Simulation summary

* tetragonal Al3 Mg1 Sr1 (I4̄m2): revTPSS energy of formation -0.2 eV/atom
* tetragonal Cu1 Hf1 Rh2 (P4/mmm): DFT-r2SCAN energy of formation -0.7 eV/atom
* cubic K1 Li1 O6 Ta2 (Fm3̄m): r2SCAN+D3(BJ) energy of formation -2.9 eV/atom
* monoclinic Li2 Sc1 Se4 Y1 (P2/m): r2SCAN+D3(BJ) (remark: doubtful: it includes the strain energy of another functional's geometry) energy of formation -1.9 eV/atom